First-principles data

PET-OMat-S (machine-learned potential) run on In₄NSb₃ (I222) finished: volume = 25 Å³/atom
LDA run on urea (CH₄N₂O) (P4̄2₁m), under 6 GPa pressure finished: lowest optical phonon at the zone centre (negative if imaginary) = -43.56 cm⁻¹
r2SCAN run on Pb₃SnTe₄ (Cmmm) finished: volume = 34 Å³/atom
MACE-MPA-0 (machine-learned potential) run on Mg₂HgO₃ (P2/m) finished: bulk modulus = 127 GPa